Computed values

Calculations on the (1 0 1) facet of TiVGe (No. 129) (9.5 Å film) with PBEsol yield an electron work function of 3.23 eV.
Calculations on a neutral vacant Sr site in Sr₂In (No. 139) (27-atom cell) with r²SCAN yield an average nearest-neighbor outward relaxation at the defect site of -0.030 Å and a maximum host-atom displacement of 0.471 Å.
With r²SCAN, we obtain for Sc4GaC2Bi (P-6m2) an enthalpy of formation of -0.75 eV atom⁻¹.
Calculations on Ti at the Zr position (site 3 of 3) in Hf₃Zr₅N₈ (No. 166) (1 in 10) with r²SCAN yield a ΔE_sub of 0.35 eV.
Calculations on Al at the Ru position (site 1 of 2) in nine-layer rhombohedral barium ruthenate (1 in 6) with HSE06 yield a N(E) within ~0.4 eV of EF of 0.345 states/eV per atom.
Calculations on Ag₂AlTe₃ (No. 9) with r²SCAN yield a N(E) within ~0.4 eV of EF of 0.451 states/eV per atom.
Calculations on the (112̄0) facet of InZnVF₆ (No. 149) (5.3 Å film) with HISS yield a magnetic moment of 0.22 μB/atom.
Calculations on a neutral Ge-on-Te antisite (site 3 of 4) in SnGe₃Te₄ (No. 6) (32-atom cell, from the pure elements) with HSE06 (remark: doubtful: it includes the strain energy of another functional's geometry) yield a formation energy of 1.78 eV.
Calculations on In3GaAl2AsSb5 (P1) with HSE06 yield a mean separation ⟨d⟩ between indium and its 4 closest neighbors of 2.789 Å.
With HSE06, we obtain for CoNi₂Zn (No. 166) (remark: doubtful: it includes the strain energy of another functional's geometry) an enthalpy of formation of -0.02 eV atom⁻¹.
With HSE06, we obtain for SrPb2F6 (Immm) a length of lattice vector a of 4.177 Å, a b lattice parameter of 5.908 Å, a c of 12.52 Å, a crystal density of 6.622 g cm⁻³, an avg. NN distance rNN of 2.535 Å and a separation of the closest pair of atoms of 2.521 Å.
With PBEsol, we obtain for the (100) surface of Zr2Si (I4/mmm) (9.7 Å film) an electron work function of 3.64 eV.